DFT results

Formula; Symmetry; Case; Theory; Remark; Work function Φ [eV]
orthorhombic Ge₃Si₂C(100) surface; No. 44; d_slab = 7.2 Å; r2SCAN+D3(BJ); -; 4.78
BiSbS₃; -; neutral antimony antisite on the sulfur site (Sb_S) (next to 1 Bi and 2 Sb) in a sheet, calculated in a cell of 20 atoms; DFT-PBE; doubtful; 5.93